Simulation summary

hollandite Ru<sub>4</sub>RbO<sub>8</sub>, ε<sub>biax</sub> = +2.4% in the (001) plane
functional: DFT-PBE
DOS within ~0.4 eV of E<sub>F</sub>: 0.698 states/eV per atom

GeGa<sub>4</sub>Te<sub>7</sub> (P-3m1, No. 164), ε_[1-100] = -2%, uniaxial
functional: DFT (LDA)
remark: doubtful
DOS within ~0.4 eV of E<sub>F</sub>: 0.462 states/eV per atom

Sn<sub>2</sub>AgSbBr<sub>8</sub> (P4mm, No. 99)
functional: DFT (LDA)
remark: doubtful
DOS within ~0.4 eV of E<sub>F</sub>: 0.186 states/eV per atom

TiZr<sub>2</sub>HfN<sub>4</sub> (Cccm, No. 66)
functional: optB88-vdW
DOS within ~0.4 eV of E<sub>F</sub>: 0.362 states/eV per atom

VBiC<sub>2</sub> (P3m1, No. 156)
functional: DFT (LDA)
DOS within ~0.4 eV of E<sub>F</sub>: 0.432 states/eV per atom

HfZrTa2O8 (Pm)
functional: rev-vdW-DF2
DOS within ~0.4 eV of E<sub>F</sub>: 0.411 states/eV per atom

MoZrHf<sub>2</sub>N<sub>4</sub> (P3m1, No. 156)
functional: DFT-PBE
DOS within ~0.4 eV of E<sub>F</sub>: 0.399 states/eV per atom

Ti<sub>5</sub>Ge<sub>3</sub> (P6<sub>3</sub>/mcm, No. 193)
functional: DFT-PBE
DOS within ~0.4 eV of E<sub>F</sub>: 0.738 states/eV per atom

Au3Ag4In5 (Cm), -1.5% biaxial strain in the (010) plane
functional: DFT-r2SCAN
DOS within ~0.4 eV of E<sub>F</sub>: 0.276 states/eV per atom
mean in-plane stress σ<sub>∥</sub> (positive = tensile): -2.363 GPa

VMnNP (Cc, No. 9), ε<sub>biax</sub> = -1.6% in the (001) plane
functional: DFT-r2SCAN
remark: doubtful: the average over energy may be far from the value at the Fermi level itself, and can even change the other way
DOS within ~0.4 eV of E<sub>F</sub>: 0.702 states/eV per atom

Si<sub>2</sub>GeSn (Cm, No. 8), [100] axis strained by +1%, remaining dimensions unchanged
functional: DFT-PBEsol
DOS within ~0.4 eV of E<sub>F</sub>: 0.124 states/eV per atom
energy relative to the unstrained structure: 0.772 meV per atom
tension-positive uniaxial stress: 1.101 GPa

Ta3Nb3As2P4 (Cm)
functional: DFT-PBE
DOS within ~0.4 eV of E<sub>F</sub>: 0.242 states/eV per atom

NiCo<sub>2</sub>RuSi<sub>8</sub> (R3m, No. 160), at 5 GPa
functional: DFT-PBEsol
DOS within ~0.4 eV of E<sub>F</sub>: 0.304 states/eV per atom

In2B5AlN8 (P3m1), +2% biaxial strain in the (0001) plane, other dimensions held
functional: DFT-PBE
DOS within ~0.4 eV of E<sub>F</sub>: 0.046 states/eV per atom
energy relative to the unstrained structure: 9.368 meV per atom
mean in-plane stress σ<sub>∥</sub> (positive = tensile): 8.778 GPa

Au7Ag3Sn2Bi3 (P3m1), at 4.5 GPa
functional: LDA (VWN)
DOS within ~0.4 eV of E<sub>F</sub>: 0.346 states/eV per atom

Al2B4N5P (Cm), at 1.5 GPa
functional: r²SCAN+rVV10
DOS within ~0.4 eV of E<sub>F</sub>: 0.081 states/eV per atom

PtMn<sub>3</sub> (P-4m2, No. 115)
functional: DFT-r2SCAN
DOS within ~0.4 eV of E<sub>F</sub>: 0.620 states/eV per atom
highest spin moment of any atom: 3.493 μ_B
observed: PtMn3 (cubic, Pm-3m): ordered moment 3 μB (for Mn, 77 K)

GaMg<sub>14</sub>Li (Amm2, No. 38)
functional: DFT-PBEsol
DOS within ~0.4 eV of E<sub>F</sub>: 0.385 states/eV per atom

Pd<sub>3</sub>As (I-4, No. 82), in the unit cell of Pd<sub>3</sub>P
functional: DFT (LDA)
DOS within ~0.4 eV of E<sub>F</sub>: 0.386 states/eV per atom

Hf3Ni4 (R-3)
functional: DFT-r2SCAN
DOS within ~0.4 eV of E<sub>F</sub>: 0.596 states/eV per atom

NbZrN<sub>2</sub> (Imma, No. 74)
functional: SCAN
DOS within ~0.4 eV of E<sub>F</sub>: 0.385 states/eV per atom

TaS<sub>2</sub>, two-dimensional (2D) nanosheet
functional: DFT-PBE
DOS within ~0.4 eV of E<sub>F</sub>: 0.429 states/eV per atom

LaIr3 (R-3m), +3% uniaxial strain along [1-100]
functional: r²SCAN+rVV10
remark: doubtful: the cells may differ in a second way, such as a distortion that only some of them made, so their differences needn't come from the stated change
DOS within ~0.4 eV of E<sub>F</sub>: 0.828 states/eV per atom

Hf<sub>4</sub>C<sub>3</sub>Si (P6<sub>3</sub>/mmc, No. 194)
functional: PBE+rVV10L
remark: doubtful
DOS within ~0.4 eV of E<sub>F</sub>: 0.198 states/eV per atom